Computed values

1. amorphous Al2O3 with 7.2 OH per nm², surface Al atom (bonded to 5 O, and to Cl of the adsorbate; 1.9 Å below the adsorbate-free surface's top heavy atom) beside intact adsorbed InCl3, coverage 0.90 per nm²: r2SCAN+rVV10 (remark: one small patch, and a learned potential made the glass; the surface is metastable, as it has a lower form; a bond of the surface opens) d_min(Al–O) 1.85 angstrom, maximum Al–O bond length 2.11 angstrom, bond length between surface Al and adsorbate Cl 2.31 angstrom